DFT results

harmonic transition-state theory on optB88-vdW//rev-vdW-DF2 predicts that the reaction Al(CH3CH(CH2)CH3)(EtCp)* → Al(CH3CH(CH2)CH3)* + (EtCp)* on Al-terminated RuAl(100) (remark: the same calculation in rev-vdW-DF2 missed its lab check on barriers) has a log10 of the forward rate constant in s⁻¹ (200 °C) of 4.7, a log10 of the forward rate constant in s⁻¹ (300 °C) of 6.2, a log10 of the forward rate constant in s⁻¹ (400 °C) of 7.3 and a log10 of the backward rate constant in s⁻¹ (300 °C, per site at unit coverages) of 7.9. r²SCAN with semicore states gives an In atom (bonded to 5 O at 2.09 to 2.30 Å) in amorphous oxide with a metal composition of In:Ga:Zn = 3:1:1 (defect-free, quenched sample 3) (remark: such values missed their lab check, which had only other elements; a learned potential made the glass) a quadrupole coupling C_Q of ¹¹⁵In of 147 MHz. DD-r²SCAN predicts that substitutional Ag (AgSi) in diamond cubic Si (in its lowest form at each charge) has a relaxation volume (charge -2, Fermi level at the valence band top) of 4.1 Å³, a relaxation volume (charge -2, Fermi level at the conduction band bottom) of 9.5 Å³, a slope of the formation energy with tensile biaxial strain in the (001) plane (charge -2, Fermi level at the valence band top, minimum over orientations) of -110 meV/%, a slope of the formation energy with tensile biaxial strain in the (001) plane (charge -2, Fermi level at the valence band top, maximum over orientations) of 7 meV/%, a slope of the formation energy with tensile strain under uniaxial stress along [110] (charge -2, Fermi level at the valence band top, minimum over orientations) of -51 meV/% and a slope of the formation energy with tensile strain under uniaxial stress along [110] (charge -2, Fermi level at the valence band top, maximum over orientations) of 3 meV/%. DFT (r2SCAN) predicts that an O atom (bonded to 2 In and 1 Zn; 3.68 Å from the defect) at an O vacancy holding two H (charge 0; as two H on metals; the missing O was bonded to 2 Ga and 2 Zn; nearest metals Ga at 1.8 Å, Zn at 2.1 Å, Ga at 2.7 Å, Zn at 2.7 Å and Zn at 3.6 Å) in amorphous InGaZnO4 of low density (5.24 g/cm³) (remark: not checked against measurements; a learned potential made the glass; includes a lasting rearrangement of the glass; with the core hole its sign may differ) has an initial-state O 1s binding-energy shift (relative to its element's mean in the defect-free film) of -0.69 eV and an initial-state O 1s binding-energy shift (relative to the same atom without the defect) of -0.20 eV. ωB97M-V//ωB97X-D3(BJ) predicts that the gas-phase dissociative electron attachment e⁻ + TiCp(NH2)3 → TiCp(NH2)2⁻ + NH2 (remark: not checked against measurements) has a thermochemical threshold energy at 0 K of 3.00 eV. PBE0-D3(BJ)//ωB97X-D3(BJ) predicts that the NbCl2 + Cl channel of gas-phase NbCl3 dissociation (remark: not checked against measurements) has a bond dissociation energy at 0 K of 4.29 eV. DFT (r2SCAN) predicts that SiO2 (P3121) (α-quartz structure, in shear on (01-11) along [-12-1-3], other stresses relaxed) (remark: the indices depend on the axes' setting, which may be turned 180° about c from the usual one) has a true shear stress (at 42% shear strain) of 15.5 GPa, a true shear stress (at 43% shear strain) of 15.5 GPa, a true shear stress (at 43.8% shear strain) of 15.5 GPa, a true shear stress (at 44.6% shear strain) of 15.2 GPa and a true shear stress (at 45.5% shear strain) of 16.4 GPa. harmonic transition-state theory on rev-vdW-DF2 predicts that the reaction SiH4* → SiH3* + H* on Ru(10-15) (remark: this method missed its lab check on barriers; it probably has a faster way to split; no saddle, as the path falls straight to the products; a reactant or product has no intact minimum) has a log10 of the backward rate constant in s⁻¹ (300 °C, per site at unit coverages) of 10.2. DFT (r2SCAN) gives wurtzite-type GaN with zinc substituted on 16.7% and titanium on 16.7% of the cation sites ((0001) film at +2% biaxial strain, one quasi-random Ga32Zn8Ti8N48 cell, single domain) (remark: not checked against measurements) an elastic constant C11 of 285 GPa, an elastic constant C12 of 110 GPa, an elastic constant C13 of 101 GPa, an elastic constant C33 of 277 GPa and an elastic constant C44 of 85 GPa. hybrid DFT (HSE06) gives the vacancy–vacancy complex (VO–VTi) in rutile O2Ti (P4_2/mnm) (charge -1, spin 1/2, about C1 symmetry, nucleus: O with 2 Ti at 1.98 to 2.01 Å, with the most spin) (remark: this charge is never the stable one) an isotropic ¹⁷O hyperfine coupling a of -45.0 MHz, an axial ¹⁷O hyperfine coupling b (A∥ = a + 2b) of -127 MHz, a quadrupole coupling eQVzz/h of ¹⁷O of -14.4 MHz, a field-gradient asymmetry η of 0.34, a net spin on the atom (in its Voronoi cell) of 0.872 electrons and a net s spin on the atom (in its PAW sphere) of 0.012 electrons. PBE0-D3(BJ) predicts that the gas-phase reaction Ta(NtBu)(NMe2)3 + H2 → Ta(NtBu)H(NMe2)2 + HNMe2 (remark: not checked against measurements) has an activation enthalpy at 298 K (one step, from separated reactants) of 95.4 kJ/mol and an activation entropy at 298 K and 1 bar (one step, from separated reactants) of -110 J/(mol K). rev-vdW-DF2//r²SCAN+rVV10 gives the reaction Zn* + 2 HCl(g) + en(g) → Zn vacancy holding 2 H + ZnCl2(en)(g) (en = ethylenediamine) at a top Zn atom (originally bonded to 3 O) on bare wz-ZnO(10-10) (1.34 nm² cell) (remark: not checked against measurements) an overall reaction energy per atom removed of -2.76 eV. B3LYP-D4/C-PCM predicts that the intermediate in the aqueous cleavage of the Si-N bond of Si(OH)3-NHSiH3 (a cluster model of silicon nitride) by HF (3 further explicit waters, etchant at 1 mol/L, associative path; at this point: adduct) has a Si-N distance (bond to the leaving group) of 1.958 Å, a Si-F distance (new bond) of 1.707 Å and an angle between the new bond and the bond to the leaving group of 179 degrees. RPBE gives substitutional W (WMo) in bcc Mo (remark: the same calculation in PBEsol missed its lab check) a relaxation volume of 0.3 Å³, a slope of the formation energy with tensile biaxial strain in the (110) plane of -6 meV/% and a slope of the formation energy with tensile strain under uniaxial stress along [100] of -3 meV/%. scalar-relativistic PBE0 gives a free pair of neutral lithium and gold atoms (lowest electronic state found, relative to the separate atoms) (remark: not checked against measurements) an interaction energy (0.4 Å apart) of 745.8 eV, an interaction energy (0.45 Å apart) of 534.9 eV, an interaction energy (0.5 Å apart) of 391.6 eV, an interaction energy (0.6 Å apart) of 221.7 eV, an interaction energy (0.7 Å apart) of 132.4 eV and an interaction energy (0.8 Å apart) of 81.56 eV. rev-vdW-DF2 gives CO2 adsorbed on Ir(111) precovered with 5.8 CO per nm² (1.03 nm² cell) (remark: this method missed its lab check on clean surfaces) an adsorption energy (negative if bound) of -0.22 eV and a change in adsorption energy from the clean surface (positive if weaker) of -0.05 eV. ωB97M-V//ωB97X-D3(BJ) predicts that the gas-phase dissociative ionization e⁻ + Co(acac)2 → Co(acac) + acac⁺ (rearranged) + 2 e⁻ (acac: acetylacetonato) (remark: not checked against measurements) has a thermochemical threshold energy at 0 K of 12.83 eV. PBEsol ΔSCF on r²SCAN+rVV10 geometries gives a C atom (bonded to 2 H and 2 C; one of 2 alike) of intact adsorbed butanal on amorphous Si3N4 slab terminated by NH2 (4.3 nm⁻²) and NH (4.3 nm⁻²) (coverage 0.86 per nm²) (remark: its lab check passed, but had no case like this; one small patch, and a learned potential made the glass; the surface is metastable, as it has a lower form; at best metastable, as a reacted form is lower) a core-level C 1s binding energy (from the vacuum level of the adsorbate-free surface, calibrated to one measured line) of 289.55 eV. DFT (r2SCAN) gives the Si-B pair (Si on Cu's site and interstitial B) in Cu (Fm-3m) (108-site supercell, 3.31 Å apart, sharing 3 host neighbours, B beside 6 Cu) (remark: not checked against measurements; the lone B has another site of nearly the same energy) a binding energy (positive if they attract) of -0.108 eV. r²SCAN+rVV10 gives wurtzite-type AlN with zinc substituted on 12.5% and zirconium on 12.5% of the cation sites (stress-free, one quasi-random Al36Zn6Zr6N48 cell) (remark: not checked against measurements) a lattice constant a of 3.198 Å and a lattice constant c of 5.020 Å. DFT (r2SCAN) predicts that an O atom (neighbours Ga at 1.86 Å (which has 5 O), Ga at 1.90 Å (5 O), Zn at 2.00 Å (5 O)) in amorphous Ga-Zn oxide (Ga:Zn = 2:1) (defect-free, quenched sample 1) (remark: not checked against measurements; a learned potential made the glass) has an initial-state O 1s binding-energy shift (relative to its element's mean in the defect-free film) of -0.65 eV. ωB97X-D3(BJ) gives gaseous Ru(EtCp)Et(CO) (name: carbonyl(ethyl)(ethylcyclopentadienyl)ruthenium) a shortest Ru-C distance (center to ligand) of 1.855 Å, a longest Ru-C distance (center to ligand) of 2.231 Å, a C-Ru-C angle of 92 degrees, a smallest C-Ru-EtCp angle of 128 degrees and a largest C-Ru-EtCp angle of 129 degrees. PBEsol ΔSCF on r²SCAN+rVV10 geometries predicts that an Al atom (bonded to 3 Br, and to 3 O of the surface) of intact adsorbed AlBr3 on hydroxylated alpha-phase Al2O3 (0001) with 15.3 × 10¹⁴ bridging OH groups per cm² (coverage 0.73 per nm²) (remark: its lab check passed, but had no case like this; its calibration, in a metal, may not carry over) has a core-level Al 2p3/2 binding energy (from the vacuum level of the adsorbate-free surface, calibrated to one measured line) of 78.50 eV. r²SCAN+rVV10 predicts that a C atom (in C2H5Zn; bonded to 2 H, C and Zn, and to Ni of the surface) of reacted ZnEt2 (split into C2H5Zn (on Ni and Si) and C2H5 (on Si)) on clean NiSi(010) (Pnma setting, b the shortest axis) (coverage 0.44 per nm²) (remark: the thin slab distorts; the surface is metastable, as it has a lower form; other products may be lower) has a shortest bond length C-H of 1.10 Å, a longest bond length C-H of 1.11 Å, a bond length C-C of 1.52 Å, a bond length C-Zn of 2.06 Å, a bond length C-Ni (to the surface) of 2.32 Å and a height above the adsorbate-free surface's top heavy atom of 2.4 Å.